DFT results

crystal & symmetry & method & volume [Å³/atom] \\
\hline
Cs2NaTi3F12 & R-3m & r²SCAN+U & 17.0 \\
Mg16Al12Sn & Cm & DFT-r2SCAN & 19.9 \\
Zr3Zn & P4/mmm & DFT-r2SCAN & 21.0 \\
NaYbCu2F8 & I422 & DFT-r2SCAN & 12.0 \\
FeZn3 & Pm-3m & DFT-r2SCAN & 13.0 \\
PtRhTe6 & R-3 & r²SCAN+rVV10 & 25.1 \\
La2FeB10 & Pbam & DFT-r2SCAN & 10.5 \\
Sc2AuSi & Amm2 & DFT-r2SCAN & 19.6 \\